DFT results

- reaction Ru(C6H6)(chd)* + O* → Ru(C6H6)* + cyclo[CH(O)CH2CH2CHCHCH]* on Ru(10-11), chd: 1,3-cyclohexadiene: optB88-vdW//rev-vdW-DF2 (remark: the same calculation in rev-vdW-DF2 missed its lab check; the path may rise further; only an estimate, as no saddle converged) activation barrier from the separately adsorbed reactants 1.50 eV
- the aqueous cleavage of the Si-O bond of Si(CF3)(OH)2-OSiH3 (a cluster model of a low-k film or a silane's monolayer) by HF2⁻, 3 further explicit waters, etchant at 1 mol/L, associative path: ωB97M-V/C-PCM//B3LYP-D4 (remark: this method missed its lab check) Gibbs energy of the reactant complex relative to the separated reactants (25 °C) 1.6 kJ/mol, Gibbs energy of the first transition state relative to the separated reactants (Si-F forms, 25 °C) 10.7 kJ/mol, Gibbs energy of the first intermediate relative to the separated reactants (adduct, 25 °C) -12.6 kJ/mol, Gibbs energy of the second intermediate relative to the separated reactants (adduct, 25 °C) 16.8 kJ/mol, Gibbs energy of the third transition state relative to the separated reactants (Si-O breaks, 25 °C) 19.6 kJ/mol, Gibbs energy of the product complex relative to the separated reactants (25 °C) -25.2 kJ/mol
- SiBr* → Br* + Si* step on silicon-terminated Mo₅Si₃(110): harmonic transition-state theory on RPBE//rev-vdW-DF2 log10 of the forward rate constant in s⁻¹ (200 °C) 2.0, log10 of the forward rate constant in s⁻¹ (300 °C) 3.9, log10 of the forward rate constant in s⁻¹ (400 °C) 5.2, log10 of the backward rate constant in s⁻¹ (300 °C, per site at unit coverages) 3.1
- individual Au adatom on a bare (-111)-oriented monoclinic ZrO₂ substrate: transition-state theory on rev-vdW-DF2 with r2SCAN+rVV10's prefactor (remark: the same calculation in r2SCAN+rVV10 missed its lab check on barriers) rate per path of hopping in the second easiest direction (25 °C) 150000 s⁻¹, rate per path of hopping in the second easiest direction (100 °C) 4.2e+06 s⁻¹, rate per path of hopping in the second easiest direction (250 °C) 1.9e+08 s⁻¹, rate per path of hopping in the second easiest direction (400 °C) 1.5e+09 s⁻¹